Relaxed structures from a DFT study of interstitial C near the interface of Al2O3 on 4H-SiC(0001)

They can include metastable forms and reference structures, such as a clean host or a free molecule. Learned potentials proposed many of the starting structures, and made any amorphous part.

A periodic cell (Al100C151H8O162Si150, charge -4), relaxed in HSE06:
571
Lattice="10.6706 11.0892 0 -11.5242 11.0892 0 0.2194 0.2714 24.2736" pbc="T T T"
C 0.446 8.215 0.145
C -0.405 11.276 0.1
C -3.373 11.907 0.146
C 7.79 11.893 0.118
C -0.754 3.166 0.156
C -3.786 3.76 0.202
C -4.614 6.699 0.226
C 2.63 10.353 0.208
C 1.854 13.422 0.206
C -4.2 14.857 0.248
C -7.212 15.568 0.197
C 3.885 15.577 0.17
C -4.995 17.771 0.201
C 0.046 19.378 0.211
C 0.069 0.091 0.275
C 3.483 7.506 0.325
C -2.404 8.95 0.252
C 5.619 9.621 0.26
C -5.492 9.674 0.274
C 4.779 12.605 0.285
C -1.208 14.218 0.272
C 0.87 16.343 0.289
C -2.851 20.02 0.29
C 2.244 2.406 0.372
C 1.328 5.291 0.399
C -1.647 6.002 0.431
C -7.63 7.588 0.378
C -8.486 10.568 0.374
C -6.337 12.647 0.36
C -2.039 17.115 0.435
Si -2.462 2.556 0.749
Si 0.877 9.969 0.721
Si 0.467 1.896 0.786
Si -6.34 6.218 0.781
Si 4.785 6.215 0.782
Si -4.183 8.443 0.812
Si 6.911 8.414 0.844
Si -2.051 10.735 0.799
Si 6.083 11.365 0.792
Si 3.058 12.076 0.808
Si 0.067 12.955 0.775
Si -2.903 13.637 0.807
Si 5.178 14.365 0.824
Si 1.286 18.131 0.826
Si -3.375 5.467 0.89
Si 1.731 7.057 0.873
Si -10.194 9.955 0.936
Si 9.015 10.704 0.871
Si -5.033 11.387 0.858
Si -5.899 14.397 0.866
Si 2.225 15.131 0.908
Si -3.763 16.567 0.902
Si 2.663 4.112 1.017
Si -0.371 4.772 1.037
Si -1.168 7.733 0.96
Si 3.92 9.222 0.95
Si -7.16 9.276 0.974
Si -8.019 12.24 1.035
Si -0.806 15.856 1.025
Si -1.588 18.826 0.988
C 0.497 1.823 2.728
C -2.484 2.546 2.705
C 4.764 6.247 2.729
C -6.353 6.255 2.719
C -4.18 8.46 2.734
C 0.894 9.955 2.699
C -2.066 10.696 2.727
C 6.059 11.409 2.725
C 3.054 12.149 2.736
C 0.091 12.917 2.719
C -2.916 13.634 2.741
C 5.182 14.376 2.739
C -3.366 5.491 2.785
C 1.763 7.006 2.783
C -1.204 7.728 2.828
C 6.919 8.448 2.756
C 3.913 9.214 2.822
C -7.193 9.257 2.844
C -10.168 9.957 2.813
C 9.03 10.683 2.77
C -5.05 11.424 2.769
C -5.909 14.391 2.777
C 2.197 15.132 2.789
C -3.772 16.588 2.798
C 1.339 18.083 2.754
C 2.633 4.06 2.866
C -0.37 4.772 2.876
C -8.039 12.198 2.872
C -0.785 15.865 2.873
C -1.62 18.824 2.852
Si 1.344 11.664 3.348
Si 6.474 13.139 3.344
Si -1.219 1.328 3.37
Si 0.917 3.534 3.435
Si -2.094 4.257 3.411
Si -5.079 5.012 3.378
Si 3.061 5.798 3.415
Si 0.073 6.51 3.447
Si -2.925 7.224 3.396
Si -5.902 7.978 3.372
Si 5.196 7.969 3.383
Si -8.894 8.714 3.422
Si 2.181 8.741 3.382
Si -0.786 9.473 3.378
Si -3.762 10.191 3.369
Si 7.32 10.183 3.382
Si 4.343 10.94 3.384
Si -9.761 11.686 3.418
Si -1.626 12.415 3.356
Si -4.617 13.15 3.381
Si 3.48 13.874 3.369
Si 0.501 14.616 3.413
Si -2.504 15.349 3.42
Si -5.486 16.114 3.4
Si 2.626 16.858 3.385
Si -3.344 18.315 3.418
Si -1.214 20.555 3.428
Si -6.743 10.954 3.45
Si -7.598 13.922 3.457
Si -0.346 17.59 3.451
C -1.222 1.326 5.283
C 0.915 3.529 5.322
C -2.087 4.267 5.307
C -5.074 5.017 5.285
C 3.051 5.775 5.313
C 0.065 6.497 5.329
C -2.931 7.23 5.296
C -5.913 7.97 5.284
C 5.185 7.971 5.293
C -8.903 8.707 5.319
C 2.187 8.721 5.293
C -0.793 9.461 5.284
C -3.777 10.187 5.277
C 7.315 10.186 5.288
C -6.764 10.939 5.329
C 4.332 10.938 5.289
C -9.763 11.673 5.31
C 1.34 11.666 5.269
C -1.641 12.414 5.274
C -4.634 13.149 5.288
C 6.461 13.144 5.265
C -7.615 13.9 5.337
C 3.475 13.885 5.282
C 0.494 14.619 5.309
C -2.505 15.361 5.314
C -5.493 16.114 5.301
C 2.621 16.85 5.294
C -0.356 17.587 5.335
C -3.354 18.323 5.314
C -1.22 20.551 5.315
Si 0.48 1.807 5.927
Si -2.516 2.546 5.912
Si 2.621 4.044 5.93
Si -0.375 4.767 5.925
Si -3.366 5.507 5.913
Si -6.345 6.249 5.918
Si 4.757 6.258 5.931
Si 1.769 7 5.934
Si -1.223 7.737 5.912
Si -4.209 8.466 5.911
Si 6.884 8.466 5.924
Si -7.191 9.203 5.927
Si 3.901 9.211 5.91
Si -10.184 9.942 5.931
Si 0.911 9.949 5.908
Si -2.072 10.689 5.898
Si 9.016 10.69 5.914
Si -5.052 11.421 5.912
Si 6.033 11.42 5.903
Si -8.052 12.167 5.929
Si 3.042 12.161 5.899
Si 0.066 12.893 5.906
Si -2.929 13.636 5.913
Si -5.902 14.389 5.925
Si 5.182 14.378 5.899
Si 2.199 15.119 5.914
Si -0.79 15.852 5.928
Si -3.784 16.598 5.925
Si 1.347 18.072 5.945
Si -1.647 18.82 5.929
C 0.479 1.799 7.811
C 2.612 4.035 7.816
C -0.38 4.763 7.811
C -3.361 5.511 7.802
C 4.748 6.255 7.821
C 1.763 6.985 7.825
C -1.228 7.734 7.796
C -4.219 8.465 7.802
C 6.872 8.467 7.817
C -7.2 9.202 7.824
C 3.893 9.209 7.817
C 0.911 9.936 7.802
C -2.082 10.686 7.79
C 9.011 10.686 7.804
C -5.069 11.415 7.795
C 6.02 11.414 7.797
C -8.062 12.158 7.809
C 3.037 12.162 7.795
C 0.059 12.892 7.801
C -2.946 13.636 7.807
C 8.144 13.633 7.808
C -5.912 14.388 7.809
C 5.181 14.384 7.8
C 2.193 15.119 7.814
C -0.799 15.851 7.817
C -3.786 16.6 7.81
C 4.321 17.337 7.816
C 1.341 18.063 7.835
C -1.655 18.82 7.808
C 0.484 21.018 7.816
Si 2.188 2.304 8.43
Si -0.814 3.029 8.417
Si 4.324 4.527 8.434
Si 1.325 5.26 8.449
Si -1.657 6.015 8.434
Si -4.637 6.739 8.446
Si 0.476 8.211 8.444
Si -2.513 8.96 8.429
Si 8.58 8.958 8.438
Si 2.609 10.443 8.443
Si -0.369 11.162 8.424
Si -3.373 11.904 8.421
Si 7.714 11.901 8.432
Si -6.347 12.656 8.41
Si 4.747 12.656 8.417
Si 1.765 13.394 8.433
Si -1.235 14.118 8.423
Si 3.9 15.609 8.444
Si -2.081 17.097 8.44
Si -0.799 22.244 8.438
Si 6.46 6.737 8.454
Si 3.466 7.488 8.46
Si -5.49 9.695 8.455
Si 5.595 9.698 8.468
Si -8.488 10.433 8.451
Si -4.212 14.889 8.454
Si 6.88 14.89 8.451
Si 0.905 16.337 8.463
Si 3.045 18.569 8.464
Si 0.05 19.291 8.451
C 2.187 2.304 10.327
C -0.827 3.008 10.29
C 4.311 4.52 10.323
C -1.645 6.027 10.309
C -4.637 6.735 10.327
C 6.455 6.73 10.335
C 0.479 8.194 10.34
C -2.521 8.963 10.308
C 8.569 8.959 10.313
C 2.6 10.454 10.347
C -0.372 11.146 10.312
C -3.399 11.894 10.309
C 7.691 11.888 10.328
C -6.36 12.663 10.273
C 4.739 12.666 10.293
C 1.76 13.401 10.344
C -1.259 14.102 10.303
C -2.08 17.106 10.312
C 0.046 19.27 10.341
C -0.798 22.222 10.329
C 1.311 5.24 10.354
C 3.452 7.487 10.365
C -5.497 9.697 10.36
C 5.582 9.697 10.39
C -8.5 10.436 10.352
C -4.222 14.902 10.373
C 6.886 14.904 10.38
C 3.894 15.602 10.353
C 0.889 16.32 10.377
C 3.033 18.571 10.366
Si 0.471 1.787 10.885
Si 2.603 4.029 10.918
Si -0.424 4.743 10.931
Si 4.752 6.248 10.94
Si -2.098 10.68 10.901
Si 8.995 10.669 10.916
Si -8.052 12.168 10.917
Si 3.043 12.18 10.942
Si 0.038 12.88 10.895
Si -2.974 13.608 10.882
Si 8.137 13.606 10.873
Si -5.938 14.376 10.92
Si 5.182 14.372 10.944
Si 4.337 17.341 10.949
Si -3.321 5.572 11.024
Si 1.746 6.955 10.969
Si -1.241 7.75 10.961
Si 6.871 8.446 10.996
Si -4.217 8.451 10.992
Si -7.2 9.215 10.972
Si 3.87 9.218 10.991
Si 0.902 9.91 10.958
Si -5.112 11.434 10.952
Si 5.974 11.431 10.995
Si 2.183 15.117 10.963
Si -0.856 15.832 10.957
Si -3.756 16.647 11.019
Si 1.324 18.04 10.97
Si -1.68 18.824 10.954
Si 0.475 20.974 10.973
H 0.495 1.761 12.36
H 4.727 6.207 12.43
H 0.051 12.848 12.374
H 4.328 17.312 12.438
O -0.562 4.624 12.51
O -2.029 10.75 12.535
O -3.112 13.494 12.53
O 8.05 13.494 12.53
O -1.024 15.737 12.535
O 2.703 4.029 12.584
O -3.133 5.749 12.641
O 1.822 6.903 12.632
O -1.347 7.915 12.612
O -4.172 8.315 12.588
O 6.911 8.303 12.588
O -7.236 9.369 12.601
O 3.747 9.353 12.634
O 0.882 9.712 12.598
O 9.063 10.714 12.552
O -5.31 11.585 12.595
O 5.776 11.584 12.644
O -7.942 12.243 12.581
O 3.158 12.281 12.608
O 5.163 14.244 12.627
O -6.011 14.269 12.58
O 2.305 15.104 12.647
O -3.565 16.794 12.649
O 1.389 17.994 12.623
O -1.803 18.97 12.601
O 0.445 20.731 12.618
Al -6.821 10.937 13.493
Al -7.643 13.946 13.54
Al -3.003 7.414 13.562
Al 4.218 10.959 13.615
Al -4.703 13.334 13.646
Al 6.525 13.327 13.636
Al 3.552 13.934 13.565
Al -3.472 18.487 13.579
Al -1.734 4.021 13.668
Al 2.042 8.559 13.706
Al -0.965 9.445 13.719
Al -2.298 15.23 13.668
Al 1.494 19.498 13.733
Al -1.361 20.433 13.715
Al -2.021 12.146 13.761
Al 9.155 12.055 13.795
Al 2.494 5.454 13.901
Al 2.088 16.414 14.04
O -0.77 2.548 14.168
O -1.313 13.739 14.185
O 10.511 11.033 14.415
O -3.369 3.695 14.499
O -0.718 11.123 14.474
O -3.959 14.822 14.463
O -2.4 8.85 14.637
O -8.433 10.102 14.583
O 2.716 10.174 14.65
O -3.619 12.094 14.595
O 7.532 12.061 14.623
O -6.545 12.899 14.567
O -2.816 19.893 14.65
O 3.788 4.341 14.675
O 2.874 7.104 14.723
O 4.473 12.811 14.675
O 3.471 15.378 14.731
O 0.498 8.899 14.816
O -9.483 12.818 14.759
O 2.339 18.093 14.778
O -0.022 19.641 14.784
O 1.208 4.57 14.92
Al -9.964 11.11 14.853
Al 0.999 10.953 14.961
O 1.439 12.7 14.957
O 0.71 15.617 15.045
O -1.976 16.408 15.016
Al 0.715 2.824 15.051
O -1.36 5.151 15.05
O 5.195 10.334 15.127
O -5.941 10.465 15.107
Al 0.151 13.845 15.127
O -3.478 6.756 15.221
O -4.122 17.902 15.194
Al -4.065 16.169 15.621
Al -3.198 5.047 15.68
Al -4.436 11.203 15.834
Al 6.619 11.164 15.812
Al -0.505 16.612 15.893
Al 0.103 5.507 15.97
Al -7.275 9.614 16.011
Al 3.86 9.595 16.122
Al -2.942 8.335 16.256
Al -6.814 12.47 16.259
Al -3.386 19.431 16.276
Al 4.188 12.567 16.423
Al -7.34 15.414 16.376
Al 4.082 15.517 16.404
O 0.955 6.911 16.538
Al 2.83 7.177 16.501
O -5.616 15.428 16.531
Al 2.537 18.204 16.55
O -10.411 10.68 16.577
O 5.874 15.364 16.648
Al -0.023 19.682 16.596
O -0.005 2.345 16.656
Al 0.375 8.624 16.73
O 0.515 10.601 16.734
O -0.685 13.516 16.717
O 4.57 7.957 16.843
O -6.526 8.146 16.775
O -5.159 12.565 16.842
O 0.482 17.832 16.846
O 1.844 19.886 16.793
O 2.346 8.894 16.916
O -3.726 10.001 16.901
O 7.359 10.001 16.917
O 5.915 12.496 16.893
O -7.612 11.071 17.01
O 3.51 11.103 17.066
O -7.661 13.791 17.105
O -1.762 19.643 17.142
O 3.139 5.508 17.242
O -1.41 8.333 17.198
O 3.465 13.987 17.226
O -3.391 15.686 17.236
O 3.244 16.777 17.166
O -2.28 4.913 17.292
Al 0.362 0.902 17.588
O 0.318 4.707 17.599
Al -0.337 11.986 17.596
Al -4.612 14.238 17.585
O -1.14 16.177 17.558
Al -1.012 3.509 17.739
O -3.848 7.372 17.68
Al 6.534 14.015 17.671
O -4.088 18.41 17.715
Al -1.764 14.499 17.803
Al -9.096 10.332 17.878
Al 1.975 10.627 17.899
O 8.207 13.584 18.016
Al 5.698 7.725 18.226
Al -5.486 7.788 18.172
O 1.313 12.343 18.178
O -3.129 13.471 18.184
Al -2.769 17.189 18.234
Al -2.59 6.297 18.33
Al 1.834 5.125 18.443
Al 2.084 13.937 18.377
O 9.768 11.184 18.538
O -1.627 11.286 18.546
O -9.607 12.024 18.485
O 0.571 8.812 18.644
Al -8.268 13.159 18.637
O 0.98 15.293 18.576
Al 0.198 16.976 18.555
Al -3.801 10.287 18.72
Al 7.1 10.296 18.709
O 0.166 20.305 18.666
O -5.435 9.447 18.936
O 5.591 9.443 18.929
Al -1.624 20.368 18.89
O 2.338 3.506 19.2
Al -1.125 8.636 19.165
O -1.402 17.972 19.22
O -0.401 2.613 19.256
O -8.166 9.678 19.261
O 5.802 14.458 19.277
O -5.349 14.557 19.297
O -1.297 6.847 19.363
Al 8.837 12.502 19.424
O -1.092 13.811 19.382
O 5.558 6.379 19.488
O -5.877 6.497 19.514
O 8.223 9.236 19.537
O 2.501 10.124 19.486
O 7.103 11.883 19.535
O -6.933 12.24 19.51
O -2.824 9.188 19.638
Al -2.393 12.506 19.591
O 1.274 17.897 19.588
O -3.207 5.459 19.738
O 1.727 6.391 19.652
Al -6.673 10.446 19.689
O -4.21 11.795 19.727
O -3.2 16.387 19.742
Al 1.912 8.329 19.772
O 3.706 8.135 19.941
Al 4.211 10.064 19.944
O 4.387 11.942 20.027
Al -4.895 16.146 19.968
Al 5.831 16.121 19.974
Al 1.249 19.658 19.976
Al 1.006 2.914 20.247
O 2.066 13.795 20.158
Al 0.35 14.428 20.22
Al 5.721 13.042 20.43
Al -5.531 13.129 20.388
O -0.111 16.056 20.849
Al -1.86 6.131 20.912
Al 4.518 6.97 20.908
Al -1.81 17.239 20.899
O -0.842 8.957 20.961
Al 3.823 18.001 20.996
O -1.39 20.743 20.952
O -9.934 12.55 21.147
Al 3.087 12.74 21.143
O 0.775 4.291 21.231
O 9.354 12.152 21.188
O 2.419 19.028 21.264
Al 8.477 9.084 21.36
O -1.999 11.978 21.414
Al 1.131 17.293 21.433
Al -0.571 22.33 21.446
Al 1.579 6.068 21.467
Al -2.566 9.084 21.46
O -6.682 10.23 21.452
O 4.405 13.938 21.534
O -3.126 18.363 21.548
O 0.863 20.849 21.461
O 3.53 5.609 21.571
O 1.636 8.109 21.587
O 0.716 11.151 21.558
O -7.054 13.739 21.579
O 2.96 16.562 21.57
O -2.94 7.299 21.72
O 4.397 10.058 21.714
C 1.978 11.1 21.704
O -0.358 18.355 21.72
O -4.723 5.072 21.807
O 5.842 7.816 21.803
O 6.963 13.333 21.767
O -4.322 13.399 21.807
O -4.981 16.178 21.786
O -1.945 4.577 21.929
O -0.307 6.473 21.889
O -5.551 7.761 21.867
O -0.076 13.751 21.869
O -3.954 10.165 22.035
O 7.253 10.286 21.954
O -2.254 15.789 22.133
Al -8.207 9.533 22.203
Al -8.428 12.663 22.157
Al -0.033 8.284 22.403
Al -3.448 11.87 22.421
Al 7.969 11.932 22.36
Al -0.475 12.116 22.385
Al -3.479 3.876 22.503
Al -4.51 17.819 22.512
Al 3.997 4.199 22.596
Al -4.338 6.71 22.56
Al -5.517 9.45 22.612
Al 5.744 9.464 22.603
Al 2.87 9.579 22.613
Al -3.808 15.001 22.56
Al 3.6 15.179 22.572
Al -0.509 19.928 22.573
Al -0.267 4.583 22.663
Al -0.619 15.21 22.682
O -1.752 9.126 23.14
O 2.396 13.903 23.063
O 0.764 16.408 23.138
O 2.708 2.917 23.214
O 3.707 8.099 23.197
O -8.301 11.139 23.16
O -2.288 20.114 23.155
O -0.59 22.167 23.16
O 1.386 5.368 23.251
O -7.313 8.6 23.391
H -6.145 12.917 23.54
H 4.995 12.883 23.464
H -1.44 6.339 23.617
H -1.763 17.422 23.621
